{"compound": "hafnon (hafnium silicate)", "system": "(110) slab, terminated by 2 O, with HfSi beneath", "method": "r2SCAN", "surface formation energy [J/m2]": 1.51}
{"compound": "Ga₄Sb₃As(110)", "space_group": "P4̄3m", "system": "Ga₂Sb₂-terminated, with Ga₂SbAs beneath, from the bulk band edges", "method": "r²SCAN+rVV10", "EA [eV]": 4.62}
{"compound": "Ca₃Si₂P₄(100)", "space_group": "P2₁/c", "system": "terminated by Ca (out of CaSi), with a half layer of P, Si, 2 Ca, Si (out of CaSi) and P beneath, from the bulk band edges", "method": "HSE06", "valence band maximum below the vacuum level [eV]": 2.00}
{"compound": "EuRu2Si2", "space_group": "I4/mmm", "system": "(001) surface, ending in Eu over Si", "method": "r2SCAN", "workfunction [eV]": 2.41}
{"compound": "CaSn₂F₆(001)", "space_group": "P1̄", "system": "F-terminated, with Sn beneath, from the bulk band edges", "method": "r²SCAN+rVV10", "valence band maximum below the vacuum level [eV]": 5.82}
{"compound": "Y₂RhSi₃(101̄1)", "space_group": "P6₃/mmc", "system": "terminated by 3 Si, with Rh and 4 Y beneath", "method": "r2SCAN", "surface formation energy [J/m2]": 1.36}
{"compound": "Na₂UO₂(BO₃)", "space_group": "Cmcm", "system": "(110) slab, O-terminated, with U beneath", "method": "r²SCAN+U", "local moment on the uranium atoms nearest the surface [μ_B]": 0.76}
{"compound": "calcium titanium silicate", "space_group": "C2/c", "system": "lanthanum substituting for calcium (La(Ca))", "method": "r²SCAN with HSE06 band edges", "remark": "further charges may be stable", "unpaired-spin count for q = +1": 0.00, "unpaired-spin count for q = 0": 1}
{"compound": "triclinic Mn₄Al₁₁(001)", "system": "Mn-terminated, with 2 Al beneath", "method": "r2SCAN", "outward displacement of the outermost Mn atoms relative to the slab centre [Å]": 0.00}
{"compound": "Ba3P4", "space_group": "Fdd2", "system": "neutral P vacancy, site 16b at 0.1 0.17 0.98, P-rich", "method": "r²SCAN+rVV10", "E_f (unrelaxed) [eV]": 1.99}
{"compound": "ZnWO₃F₂", "space_group": "Cmcm", "system": "antisite oxygen on the fluorine sublattice (O(F)), under the most favorable growth conditions for the defect", "method": "r²SCAN with HSE06 band edges", "defect formation energy at the valence band maximum (q = +1) [eV]": 0.91, "defect formation energy at the valence band maximum (q = 0) [eV]": 1.87, "defect formation energy at the valence band maximum (q = -1) [eV]": 3.77}
{"compound": "Ni", "space_group": "Fm-3m", "system": "Ta migration by the vacancy mechanism, fcc, on Ni's site, paired with a vacancy of Ni", "method": "r2SCAN", "Em (3D) [eV]": 1.17, "highest TS energy among impurity hops [eV]": 0.81, "activation energy for diffusion [eV]": 2.54, "energy of vacancy formation [eV]": 1.52, "binding energy between a solute atom and a vacancy (positive if favourable) [eV]": 0.15}